Calculations on the (01-11) surface of CsSc4SnO2Te2 (P-3m1) with r2SCAN yield a surface energy per unit area of 0.1 J/m^2.